Task: estimate the r²SCAN+rVV10 result for the band of the symmetric C-H stretch of CH2 bonded to two C (mixed with the symmetric C-H stretch of CH2 bonded to C and Si; one mode per cell) at the reacting site after the step O-H* + Si(nPr)Cl3 → O-Si(nPr)Cl2* + HCl on amorphous SiO2 with 4.1 OH per nm² (1.5 nm² cell) (remark: one small patch, and a learned potential made the glass; the product may have lower forms).
Answer: mean length of the bonds involved in the stretch 1.096 Å, Cartesian harmonic force constant k coupling the two atoms along their bond 28.8 eV/Å² and contribution of the assigned motion to the band 60 %